formula, symmetry, functional, result
ScZrMo2C3, Cm, r²SCAN, Zr quadrupolar coupling constant C_Q (absolute value) 31.4 MHz; position of the highest-frequency peak in the zirconium NQR spectrum 8.54 MHz
La-Ni-Al compound La₈NiAl₂, C2/m, r²SCAN, Al quadrupolar coupling constant C_Q (absolute value) 4.45 MHz; position of the highest-frequency peak in the aluminum NQR spectrum 1.23 MHz
lanthanum palladium copper antimonide (LaPd₄CuSb₂), R-3m, r²SCAN, Cu quadrupolar coupling constant C_Q (absolute value) 0.660 MHz; position of the highest-frequency peak in the copper NQR spectrum 0.330 MHz; electric field gradient V_zz at Sb -2.80 ×10²¹ V/m²; asymmetry parameter of the electric field gradient at Sb 0.00; Sb quadrupolar coupling constant C_Q (absolute value) 36.7 MHz; position of the highest-frequency peak in the antimony NQR spectrum 11.0 MHz
niobium vanadium antimonide (Nb₅VSb₂), P-4m2, r²SCAN, Sb quadrupolar coupling constant C_Q (absolute value) 36.6 MHz; position of the highest-frequency peak in the antimony NQR spectrum 10.9 MHz
In₂CaSi₂O₈, P2₁/c, r²SCAN, In quadrupolar coupling constant C_Q (absolute value) 93.7 MHz; position of the highest-frequency peak in the indium NQR spectrum 15.1 MHz; electric field gradient V_zz at Si 1.78 ×10²¹ V/m²; asymmetry parameter of the electric field gradient at Si 0.27
PtGeAs, Pbca, r²SCAN, As quadrupolar coupling constant C_Q (absolute value) 41.2 MHz; position of the highest-frequency peak in the arsenic NQR spectrum 23.2 MHz
SrCuSn, P-6m2, r²SCAN, Cu quadrupolar coupling constant C_Q (absolute value) 38.9 MHz; position of the highest-frequency peak in the copper NQR spectrum 19.5 MHz; electric field gradient V_zz at Sn 13.9 ×10²¹ V/m²; asymmetry parameter of the electric field gradient at Sn 0.00
titanium nickel phosphide (Ti₂NiP₂), P6₃/mmc, r²SCAN, Ni quadrupolar coupling constant C_Q (absolute value) 1.39 MHz; position of the highest-frequency peak in the nickel NQR spectrum 0.695 MHz
YbZn2Sb2, P-3m1, r²SCAN+rVV10, Sb quadrupolar coupling constant C_Q (absolute value) 56.7 MHz; position of the highest-frequency peak in the antimony NQR spectrum 17.0 MHz
Ruddlesden–Popper TiLaNaO₄, -, r²SCAN, La quadrupolar coupling constant C_Q (absolute value) 70.6 MHz; position of the highest-frequency peak in the lanthanum NQR spectrum 15.1 MHz; electric field gradient V_zz at Ti 2.38 ×10²¹ V/m²; asymmetry parameter of the electric field gradient at Ti 0.00; Ti quadrupolar coupling constant C_Q (absolute value) 14.2 MHz; position of the highest-frequency peak in the titanium NQR spectrum 3.04 MHz
bismuth indium tungsten oxide (BiInWO₆), P-31c, r²SCAN, In quadrupolar coupling constant C_Q (absolute value) 95.2 MHz; position of the highest-frequency peak in the indium NQR spectrum 15.9 MHz; electric field gradient V_zz at W 6.46 ×10²¹ V/m²; asymmetry parameter of the electric field gradient at W 0.00; electric field gradient V_zz at O -3.59 ×10²¹ V/m²; asymmetry parameter of the electric field gradient at O 0.68
RbHfTiN3, Cmcm, r²SCAN, Hf quadrupolar coupling constant C_Q (absolute value) 886 MHz; position of the highest-frequency peak in the hafnium NQR spectrum 189 MHz; electric field gradient V_zz at Ti 0.32 ×10²¹ V/m²; asymmetry parameter of the electric field gradient at Ti 0.80; Ti quadrupolar coupling constant C_Q (absolute value) 1.90 MHz; position of the highest-frequency peak in the titanium NQR spectrum 0.379 MHz
SrNi2Sb2, I4/mmm, r²SCAN, Ni quadrupolar coupling constant C_Q (absolute value) 2.63 MHz; position of the highest-frequency peak in the nickel NQR spectrum 1.32 MHz; electric field gradient V_zz at Sb 21.5 ×10²¹ V/m²; asymmetry parameter of the electric field gradient at Sb 0.00; Sb quadrupolar coupling constant C_Q (absolute value) 282 MHz; position of the highest-frequency peak in the antimony NQR spectrum 84.7 MHz
Ca-Au-Ga-Sn compound Ca₃AuGa₃Sn₂, P-62m, r²SCAN, Ga quadrupolar coupling constant C_Q (absolute value) 15.8 MHz; position of the highest-frequency peak in the gallium NQR spectrum 7.95 MHz; electric field gradient V_zz at Sn -26.6 ×10²¹ V/m²; asymmetry parameter of the electric field gradient at Sn 0.00
barium calcium uranium oxide (Ba₂CaUO₆), C2/m, r²SCAN, Ca quadrupolar coupling constant C_Q (absolute value) 0.739 MHz; position of the highest-frequency peak in the calcium NQR spectrum 0.157 MHz; electric field gradient V_zz at U -10.9 ×10²¹ V/m²; asymmetry parameter of the electric field gradient at U 0.64
GaAlP2, I-42d, r²SCAN, Al quadrupolar coupling constant C_Q (absolute value) 0.029 MHz; position of the highest-frequency peak in the aluminum NQR spectrum 0.009 MHz; electric field gradient V_zz at P -2.15 ×10²¹ V/m²; asymmetry parameter of the electric field gradient at P 0.94